With PBE+D3, we obtain for a 2D slab of rhombohedral BiSbTe3 (space group R3m) (1-layer) an electron affinity (EA) of 4.42 eV.
With PBE, we obtain for Va_B^0 (site 5 of 6) in hexagonal WNbB4 (space group P-6m2) (cell size N_atoms = 48) an electronic density of states near the Fermi level (within about 0.4 eV) of 0.206 states/eV per atom.